compound	system	functional	remark	P-C distance at the transition state (a bond that the reaction breaks) [Å]	lower bound on the transition state's imaginary frequency [cm-1]
pristine C54-TiSi₂(001)	reaction C4H10O3P* → C4H9* + HO3P* at a full inhibitor layer of butylphosphonic acid (bound by BuPO3H2 → PC4H10O3* + H*; 3.8 per nm²), supercell area of 1.57 nm²	r2SCAN+rVV10	the slab has a lower form	2.28	242